pair of neutral He and Ne atoms in vacuum, lowest electronic state found, classical scattering by the repulsive part of the potential, by centre-of-mass energy / scalar-relativistic PBE0 (remark: the same calculation in r2SCAN missed its lab check on noble gases' repulsion below 80 eV) / transport cross-section σtr at E = 100 eV: 0.799 Å² / transport cross-section σtr at E = 300 eV: 0.311 Å² / transport cross-section σtr at E = 1000 eV: 0.101 Å² / transport cross-section σtr at E = 3000 eV: 0.0279 Å²